Calculated properties

Task: estimate the r²SCAN+rVV10 result for hexagonal La2O3(0001) with 5.8 HF nm⁻² adsorbed on the initially clean surface (1.20 nm² surface cell) (remark: a rebuilt layer, which a real surface needn't reach).
Answer: mean Bader charge before modification of surface O bonded to 1 H of the added atoms -1.38 e, mean net atomic charge (Bader) after modification, surface O with 1 added H neighbours -1.32 e, mean O–La back-bond length before modification, for back bonds that stay intact, surface O bonded to 1 of the added H 2.347 Å and post-modification average O–La back-bond distance (unbroken bonds) at surface O sites with 1 added H 2.637 Å

Task: estimate the RPBE result for Mn substituting for Al at the coincidence interface of RhAl(110) with O-terminated α-quartz SiO2(0001) (one solute atom per 1.25 nm², matched at 10:6 surface cells, rotated by 0°, SiO2 strained by 0.9% and -1.1%) (remark: the same calculation in r2SCAN missed its lab check; an idealized interface, with no sites tried inside the SiO2; the partner has distorted; the conductor would break within itself first; the fracture surfaces are metastable; the bare oxygen-rich face may have a lower form).
Answer: Rice-Wang change in work of separation per solute atom, solute on the RhAl fracture surface (negative if embrittling) -0.81 eV

Q: What does r²SCAN ΔSCF on r²SCAN+rVV10 geometries give for a C atom (in C6H17HfN2O; bonded to 2 H, N and C; one of 2 alike) of the adsorbed product of the step O-Hf(NEtMe)3* + H2O → O-Hf(NEtMe)2(OH)* + HNEtMe (earlier: Hf(NEtMe)4 binds at O-H and loses NEtMe as HNEtMe) on hydroxylated monoclinic ZrO2 (-111) facet with 4.5 μ-OH groups per nm² (adsorption density 0.75 nm⁻²) (remark: its lab check passed, but had no case like this; the product may have lower forms)?
A: The C 1s core-level binding energy (CLBE, from the surface's pre-adsorption vacuum level, aligned to one measured peak) is 290.32 eV.

Q: What does r2SCAN give for interstitial silver (Ag(i)) diffusion in α-BeO (path: the lowest for long-range travel within one plane, charge 0) (remark: a rival form or path lies close; the supercell may bias an open shell's anisotropy; not checked against measurements)?
A: The lowest eigenvalue of the saddle-point elastic dipole tensor relative to the orientation-averaged ground state (positive for lattice expansion) is 0.3 eV, the middle eigenvalue of ΔP = P_saddle − ⟨P_ground state⟩, with ⟨ ⟩ the average over orientations (positive for lattice expansion) is 1.9 eV and the highest principal value of the activation elastic dipole tensor (saddle point minus orientation-averaged ground state, positive for expansion) is 13.0 eV.

Q: What does DD-r²SCAN give for the gold–manganese complex (Au(Si)–Mn(i)) in diamond cubic Si (Fd-3m) (ground-state configuration in each charge state)?
A: The (+/0) donor level above the valence band is 0.47 eV, the pressure coefficient of the (+1/0) charge transition level with respect to the valence band edge is 1 meV/GPa and the rate of change with pressure of EC − ET for the (+1/0) level is -18 meV/GPa.

Q: What does a mean-field microkinetic model on r²SCAN+rVV10//rev-vdW-DF2 (worse than guessing on published processes) give for thermal atomic layer deposition of Pt on Pt(111) from PtF6 and H2O, with PtF6 dosed first (doses: 10 Pa for 2 s then 100 Pa for 10 s, with 5 s purges) (remark: this model missed its lab check; saturation is unsure, as dense layers rebuild the surface; self-limited growth, with solid PtO2 favoured)?
A: The net GPC (Pt, 100 °C) is 0.19 atoms/nm².

Q: What does LAK on r²SCAN geometries give for an O atom (bonded to 1 In and 3 Zn at 1.91 to 2.17 Å) in amorphous indium zinc oxide with an atomic In:Zn ratio of 1:1 (undefected host, quenched structure no. 5) (remark: such values missed their lab check; a learned potential made the glass)?
A: The nuclear quadrupole coupling constant C_Q of ¹⁷O is 1.77 MHz.

Task: estimate the r²SCAN with semicore states result for an O atom (bonded to 3 In at 2.03 to 2.16 Å) in a-InGaZnO (In:Ga:Zn = 10:1:1) (undefected host, quenched structure no. 6) (remark: such values missed their lab check; a learned potential made the glass).
Answer: nuclear quadrupole coupling constant C_Q of ¹⁷O 4.25 MHz

Task: estimate the result of a mean-field microkinetic model on r²SCAN+rVV10//rev-vdW-DF2 (worse than guessing on published processes) for the CpIr(COD)/O2/H2 thermal ALD process for Ir on Ir(211) (doses: 10 Pa for 2 s then 100 Pa for 10 s then 100 Pa for 10 s, with 5 s purges, cod: 1,5-cyclooctadiene) (remark: this model missed its lab check; every site acts as a step edge in the model; the precursor already loosens a ligand as it lands; the model has no sink for the precursor's carbon, so any that stays limits growth; no sign that the precursor is stable).
Answer: upper bound of the ALD temperature window, 50–400 °C scan 400 °C

Task: estimate the HSE06 result for the gallium–fluorine complex (Ga(Si)–F(i)) in 4H-SiC (4H polytype, charge -1, spin 1/2, on the hexagonal site of Si, about C1 symmetry, nucleus: C with 4 Si at 1.88 to 1.89 Å, 2.81 Å from the atom with the most spin) (remark: this charge is never the stable one).
Answer: ¹³C Fermi contact term a 22.2 MHz, axial component b of the carbon-13 hyperfine tensor (A∥ = a + 2b) 5.60 MHz, Voronoi spin population of the atom 0.052 electrons, local s-channel spin population (PAW-sphere projection) 0.004 electrons and Np↑ − Np↓ in the atom's PAW sphere 0.029 electrons

Task: estimate the PBEsol result for Al diffusion along the coincidence interface of Cu(111) with bcc Ta(110) (commensurate 14:10 supercell, rotated 10.2°, with Ta strained 3.1%/-2.7%) (remark: the same calculation in r2SCAN missed its lab check; an idealized interface).
Answer: substitutional Al energy relative to the most stable Al site there 0.00 eV and energy of substitutional Al paired with an Cu-site vacancy, relative to the lowest-energy Al state there 0.54 eV

Q: What does PBEsol ΔSCF on r²SCAN geometries give for the chlorine–molybdenum complex (Cl(S)–Mo(W)) in 2H-WS2 (2H polytype, at the measured lattice, charge +1, atom: S with 2 W at 2.39 Å and 1 Mo at 2.40 Å, 2.4 Å from the defect) (remark: such values missed their lab check, which had only other elements)?
A: The S 2p XPS chemical shift relative to the defect-free host is 0.45 eV.

Q: What does r²SCAN+rVV10 give for the band of the Zn-O stretch of O bonded to Hf and Zn (the higher in wavenumber of 2 such; one mode per cell) at the reacting site after the step Hf-O-H* + ZnEt2 → Hf-O-ZnEt* + C2H6 (earlier: HfCl4 binds at O-H and loses Cl as HCl, then H2O replaces the grafted group's Cl with OH, releasing HCl (three times)) on α-cristobalite SiO2(101) surface with 4.9 single silanol groups per nm² (cell area 1.6 nm²) (remark: the product may have lower forms)?
A: The ⟨d⟩ of the stretching bonds is 1.862 Å and the bond-projected interatomic force constant in Cartesian coordinates is 12.4 eV/Å².

Task: estimate the r²SCAN on HSE06 geometries result for the gallium–tantalum complex (Ga(Hf)–Ta(Hf)) in ordered Hf0.5Zr0.5O2 (Pc) (polar orthorhombic phase, Hf and Zr in alternate (001) planes, charge -1, spin 1/2, about C1 symmetry, nucleus: Zr with 7 O at 2.03 to 2.29 Å, 3.44 Å from the atom with the most spin).
Answer: Voronoi spin population of the atom 0.017 electrons

Task: estimate the RPBE//rev-vdW-DF2 result for the reaction 2 Ni(acac)2(g) + 7/2 [AlCl3]2(g) + 13/2 H2(g) → Ni2Al3(s) + 4 Al(acac)Cl2(g) + 13 HCl(g) (acac: acetylacetonate) (remark: this method missed its lab check, putting depositions too far uphill).
Answer: E_elec(products) − E_elec(reactants) 3.70 eV, Gibbs reaction energy at 200 °C, all gases at 1 bar each 0.02 eV, Gibbs reaction energy at 300 °C, all gases at 1 bar each -0.73 eV and Gibbs reaction energy at 400 °C, all gases at 1 bar each -1.46 eV

Q: What does HSE06-D3(BJ)//r²SCAN+rVV10 give for the reaction O-H* + ZnMe2 → O-ZnMe* + CH4 (first ligand exchange) on hydroxylated α-Al2O3(0001) (15.3 bridging OH nm⁻²) (1.37 nm² supercell) (remark: r2SCAN+rVV10 missed its lab check on barriers)?
A: The barrier height ΔE‡ referenced to the adsorbed reactant state is 0.81 eV, the transition state energy ETS referenced to the non-interacting reactants is 0.01 eV, the reverse activation energy relative to the adsorbed products is 1.62 eV and the overall ΔE‡ including the desorption step (greatest rise from any state to any that follows it) is 0.81 eV.

Q: What does PBEsol ΔSCF on r²SCAN+rVV10 geometries give for a surface N atom (bonded to 2 H and Al, and to Hf of the adsorbate; donating 2 H bonds to N; 0.1 Å above the adsorbate-free surface's top heavy atom) beside intact adsorbed Hf(NMe2)4 on AlN(10-10), with one NH2 on each top Al and one H on each top N (coverage 1.08 per nm²) (remark: its lab check passed, but had no case like this)?
A: The N 1s core-level binding energy (CLBE, from the surface's pre-adsorption vacuum level, aligned to one measured peak) is 401.87 eV and the XPS chemical shift of N 1s from the substrate component is 0.93 eV.

Q: What does CCSD(T)//ωB97X-D3(BJ) give for the gas-phase ion-pair formation e⁻ + Sc(tBu)Cl2 → Sc(tBu)Cl⁺ + Cl⁻ + e⁻ (remark: not checked against measurements)?
A: The reaction threshold energy from thermochemistry at 0 K is 7.68 eV.

Task: estimate the optB86b-vdW on r²SCAN geometries result for iron diffusion by exchange with a vacancy in hexagonal NbN (P-6m2) (substitutional on the Nb site, paired with V_Nb) (remark: not checked against measurements).
Answer: Eb(solute–vacancy), with Eb > 0 for attraction 0.11 eV

Task: estimate the HSE06 result for copper substituting for hafnium (Cu(Hf)) in tetragonal HfSiO4 (I4_1/amd) (+1 charge state, S = 2, near-C1 symmetry) (remark: a lower, rearranged state exists).
Answer: spin population summed over all Cu atoms 1.07 electrons, spin population summed over all Hf atoms -0.02 electrons, spin population summed over all O atoms 2.97 electrons and spin population summed over all Si atoms -0.02 electrons

Q: What does HSE06 give for Sr on Pb's site in tetragonal PbTiO3 (P4mm)?
A: The minimum Sr–O interatomic distance in charge state 0 is 2.57 Å and the off-centre displacement of the Sr atom at charge 0 is 0.13 Å.

Q: What does r²SCAN on HSE06 geometries give for the carbon–magnesium complex (C(Si)–Mg(Si)) in beta-Si3N4 (P6_3/m) (charge -1, spin 1/2, about C1 symmetry, nucleus: Si with 4 N at 1.70 to 1.74 Å, 1.7 Å from the atom with the most spin) (remark: the isotropic part lacks core polarization)?
A: The isotropic ²⁹Si hyperfine parameter A_iso is 27.9 MHz and the ²⁹Si anisotropic HFCC A_aniso (A∥ = A_iso + 2A_aniso) is -0.81 MHz.

Q: What does HSE06-D3(BJ)//r²SCAN+rVV10 give for the reaction La(DME)* + 3 Cl* → La vacancy + LaCl3(DME)(g) (DME = 1,2-dimethoxyethane) at a top La atom (originally bonded to 8 Cl) on LaCl3(10-10) facet (1.96 nm² surface cell) (remark: not checked against measurements)?
A: The etch product desorption energy is 4.57 eV.

Task: estimate the HSE06 result for manganese substituting for molybdenum (Mn(Mo)) in molybdenite (MoS2) (P6_3/mmc) (remark: less sure for a partly filled d or f shell; a charge may not be stable; this method missed its lab check).
Answer: (−/2−) double acceptor level below the conduction band 0.00 eV

Q: What does HSE06 give for O on N's site with added H near the interface of Al2O3 on GaN(0001) (6.2 Å into the GaN from interface 2, the N face, (000-1), of GaN against Al2O3) (remark: one site in one model; the passivant doesn't stay bonded at the defect)?
A: The total spin magnetic moment (q = +2) is 0.00 Bohr magnetons.

Q: What does r²SCAN with semicore states give for a Zn atom (bonded to 4 O at 1.93 to 2.03 Å) in a-InGaZnO (In:Ga:Zn = 2:1:3) (undefected host, quenched structure no. 5) (remark: such values missed their lab check; a learned potential made the glass)?
A: The zinc-67 quadrupolar coupling C_Q is 16.0 MHz.

Q: What does r2SCAN give for P bound to the Ru vacancy in tetragonal RuO2 (P4_2/mnm) (remark: not checked against measurements; run without spin, though r2SCAN would give the crystal moments)?
A: The log10 of the vacancy-to-host-atom ratio at which half of the phosphorus is trapped at 100 °C is -74.6, the log10 of the vacancy-to-host-atom ratio at which half of the phosphorus is trapped at 400 °C is -41.5 and the log10 of the vacancy-to-host-atom ratio at which half of the phosphorus is trapped at 800 °C is -26.1.

Q: What does RPBE give for trigonal Pd2Al3 (P-3m1) (Ni2Al3-type (D5₁₃), relaxed shear on (0001) along [-12-10]) (remark: the same calculation in r2SCAN missed its lab check; the indices depend on the axes' setting, which may be turned 180° about c from the usual one)?
A: The ideal shear strength (first maximum of the true stress) is 7.99 GPa.

Task: estimate the PBEsol result for Al self-diffusion along the coincidence interface of Al(111) with N-terminated TiN(111) (matched at 13:12 surface cells, rotated by 16.1°, TiN strained by -1.7% and -1.7%) (remark: the same calculation in r2SCAN missed its lab check; an idealized interface; the clean interface may be only metastable).
Answer: Em^vac along [-101] for Al 0.30 eV, Em^vac along [1-21] for Al 0.30 eV, Al self-interstitial migration energy along [-101] 0.10 eV and Al self-interstitial migration energy along [1-21] 0.10 eV

Task: estimate the r²SCAN+rVV10 result for Ge(100)-(2×1), with one Cl on each dimer atom, after adsorbing 6.3 O per nm² (1.28 nm² cell) (remark: a rebuilt layer, which a real surface needn't reach; from a provisional projection).
Answer: initial-state average ICOHP of the back bonds to Ge left unbroken, for surface Ge that gains 1 added O neighbours -5.17 eV and average back-bond ICOHP to Ge after surface modification (unbroken bonds, surface Ge with 1 added O) -5.28 eV

Task: estimate the r2SCAN result for antimony substituting for yttrium (Sb(Y)) in cubic Y2O3 (Y site type: 6 × O at mean 2.28 Å, spin polarization 1 μB at q = -1 and 0 μB at q = -2) (remark: one charge is never the lowest (negative U); the host also self-traps holes; such barriers missed their lab check, and real ones can be far lower).
Answer: Marcus activation energy for hole capture by the defect in charge state -2 1.41 eV

Q: What does ωB97M-V/SMD//B3LYP-D4 with no outer waters give for the aqueous conversion of [MoO2(C3H2O4)(C3H3O4)(OH)]²⁻ (distorted octahedral, singlet, ligand bound by 3 carboxyl O, protonated at carboxyl O) to [MoO2(C3H2O4)2]²⁻ (octahedral, singlet, ligand bound by 4 carboxyl O) (balanced by liquid water; ligand, in any protonation state: malonate) (remark: not checked against measurements)?
A: The Gibbs energy change under standard-state conditions at 25 °C is -8.8 kJ/mol.